Cs2CoO3 (010) (Cmce), outermost layer Cs, subsurface O by r²SCAN+U => atom-projected moment m of the O atoms closest to the surface 0.49 μB, atom-projected moment m of the Co atoms closest to the surface 2.84 μB
Mg5NiO6 (10-1) (C2/m), outermost layer Mg5NiO6, subsurface Mg5NiO6 by r²SCAN+U => atom-projected moment m of the Ni atoms closest to the surface 1.68 μB
Li2CuW2O8 (12-2) (P-1), outermost layer O (out of LiO4), subsurface LiO4, CuW2, LiO3 (out of LiO4) and LiO4 by DFT (r2SCAN) => atom-projected moment m of the Cu atoms closest to the surface 0.65 μB
CoPd2Pt2 (I4/mmm), (103) surface, ending in Pd over Pt by DFT (r2SCAN) => atom-projected moment m of the Pt atoms closest to the surface 0.34 μB, atom-projected moment m of the Co atoms closest to the surface 2.29 μB
GdRh2 (Fd-3m), (100) surface, ending in half a plane of Rh over Gd by DFT (r2SCAN) => atom-projected moment m of the Gd atoms closest to the surface 7.09 μB
Pr2Co2I (10-10) (P63/mmc), outermost layer Co2I, subsurface 4 Pr by r²SCAN+rVV10 (remark: 4f moments left out) => atom-projected moment m of the Co atoms closest to the surface 1.62 μB
BaFe2(P2O7)2 (100) (P-1), outermost layer O, subsurface half a layer of Ba and P by r²SCAN+U => atom-projected moment m of the Fe atoms closest to the surface 3.95 μB
double perovskite Sr2YIrO6 (10-1) (P21/c), outermost layer O, subsurface O and O by DFT (r2SCAN) => atom-projected moment m of the Ir atoms closest to the surface 0.74 μB
D03 Fe3Ga (110) (Fm-3m), outermost layer Fe3Ga, subsurface Fe3Ga by DFT (r2SCAN) => atom-projected moment m of the Fe atoms closest to the surface 2.91 μB
Y5Al (100) (P4/mmm), outermost layer half a layer of Y, subsurface Y2Al by DFT (r2SCAN) => atom-projected moment m of the Y atoms closest to the surface 0.20 μB
B19 TiAu martensite (001), outermost layer Au, subsurface Ti by DFT (r2SCAN) => atom-projected moment m of the Ti atoms closest to the surface 1.43 μB
Mn3NiIr4 (112) (Pmmm), outermost layer Mn3NiIr4, subsurface Mn3NiIr4 by DFT (r2SCAN) => atom-projected moment m of the Mn atoms closest to the surface 3.84 μB, atom-projected moment m of the Ni atoms closest to the surface 0.63 μB
SrCu2(SeO3)2Cl2 (100) (P21), outermost layer O, subsurface SrSeCl by DFT (r2SCAN) => atom-projected moment m of the Cu atoms closest to the surface 0.62 μB
MnGa3 (100) (P42/mnm), outermost layer half a layer of Ga, subsurface Mn by DFT (r2SCAN) => atom-projected moment m of the Mn atoms closest to the surface 3.78 μB
MnCo (110) (Pm-3m), outermost layer MnCo, subsurface MnCo by DFT (r2SCAN) => atom-projected moment m of the Mn atoms closest to the surface 3.54 μB, atom-projected moment m of the Co atoms closest to the surface 1.77 μB
copper(II) iodate (100) (P21/m), outermost layer O, subsurface I and 4 O by r²SCAN+rVV10 => atom-projected moment m of the Cu atoms closest to the surface 0.68 μB
Mg4MnTe4Se (I-4), (110) surface, ending in half a plane of Mn over Te by r²SCAN+rVV10 => atom-projected moment m of the Mn atoms closest to the surface 4.25 μB
UCr6P4 (11-20) (P-6m2), outermost layer P, subsurface 2 Cr by DFT (r2SCAN) => atom-projected moment m of the Cr atoms closest to the surface 3.12 μB, atom-projected moment m of the U atoms closest to the surface 2.27 μB
Sr2NiWO6 (I4/m), (100) surface, ending in O over O by r²SCAN+U => atom-projected moment m of the Ni atoms closest to the surface 1.60 μB
Heusler Cu2MnIn (111), outermost layer half a layer of Mn, subsurface Cu by DFT (r2SCAN) => atom-projected moment m of the Mn atoms closest to the surface 4.14 μB
La2MgVO6 (0001) (R-3), outermost layer half a layer of Mg, subsurface LaO3 by r²SCAN+U => atom-projected moment m of the V atoms closest to the surface 0.73 μB
TlFe2Se2 (110) (Cmcm), outermost layer Se, subsurface Tl by DFT (r2SCAN) => atom-projected moment m of the Fe atoms closest to the surface 3.12 μB
Nb3VO8 (010) (Cm), outermost layer Nb3VO8, subsurface Nb3VO8 by DFT (r2SCAN) => atom-projected moment m of the V atoms closest to the surface 1.93 μB
MgNiO2 (001) (I41/amd), outermost layer MgNiO2, subsurface MgNiO2 by r²SCAN+U => atom-projected moment m of the Ni atoms closest to the surface 1.65 μB
ZrVGe (I4/mmm), (101) surface, ending in half a plane of V over Zr by DFT (r2SCAN) => atom-projected moment m of the V atoms closest to the surface 2.23 μB
MnFeAl2 (Pmmm), (110) surface, ending in MnFeAl2 over MnFeAl2 by DFT (r2SCAN) => atom-projected moment m of the Mn atoms closest to the surface 3.72 μB, atom-projected moment m of the Fe atoms closest to the surface 2.47 μB
VCo3 (110) (Pm-3m), outermost layer half a layer of Co, subsurface VCo by DFT (r2SCAN) => atom-projected moment m of the Co atoms closest to the surface 1.78 μB, atom-projected moment m of the V atoms closest to the surface 1.76 μB
FeSnF4 (101) (P-1), outermost layer half a layer of Fe, subsurface F by r²SCAN+U => atom-projected moment m of the Fe atoms closest to the surface 3.40 μB
monoclinic gadolinium oxide (010) (C2/m), outermost layer Gd2O3, subsurface Gd2O3 by DFT (r2SCAN) => atom-projected moment m of the Gd atoms closest to the surface 6.79 μB
Ba2Nd2Cu2Ti2O11 (112) (P4/mmm), outermost layer Cu, subsurface O (out of TiO2), half a layer of Ba2O2, 2 O, TiO (out of TiO2) and Nd2O by DFT (r2SCAN) (remark: 4f moments left out) => atom-projected moment m of the Cu atoms closest to the surface 0.20 μB
C14H28Cu2O20 (010) (P-1), outermost layer HO (out of H2O), subsurface H (out of H2O) and H by r²SCAN+rVV10 => atom-projected moment m of the Cu atoms closest to the surface 0.71 μB
Co2(TeO3)F2 (010) (Pnma), outermost layer F, subsurface Co by r²SCAN+U => atom-projected moment m of the Co atoms closest to the surface 2.52 μB